Within GGA-PBE, an atomically thin sheet of WMoSe4 (uniaxial strain ε_yy = +0.75%, y in-plane and ⊥ shortest lattice vector) is found to have an ionisation energy of 5.22 eV.
Within PBE+D3(BJ), a sheet of Sb2Te3 (-1% biaxial strain in its plane) is found to have an ionisation energy of 4.75 eV.
An atomically thin sheet of As4Se3S3 (+2% uniaxial strain along the shortest lattice vector) was studied in r²SCAN (remark: doubtful), where its ionisation energy equals 5.92 eV.
A sheet of MgTiO3 was studied in r2SCAN+rVV10, where its ionisation energy equals 5.40 eV.
An atomically thin sheet of GaTeCl was studied in GGA-PBE, where its ionisation energy equals 6.62 eV.
An atomically thin sheet of W2Se3Te (biaxial in-plane strain ε = +3.2%) was studied in r2SCAN+SOC (remark: doubtful), where its ionisation energy equals 4.83 eV.
Within PW91, an atomically thin sheet of GeBi2Te4 (uniaxially strained in-plane by +1.6%, normal to a shortest lattice vector, remaining dimensions unchanged) is found to have an ionisation energy of 5.09 eV.
An atomically thin sheet of Bi2Te3 (biaxial in-plane strain ε = +2%) was studied in HSE06@PBE, where its ionisation energy equals 5.80 eV.